DFT results

crystal & symmetry & system & method & electron band mass [m₀] \\
\hline
Ta2O5 & Pmm2 & +2% biaxial strain in the (001) plane & DFT (PBE) & 0.56 \\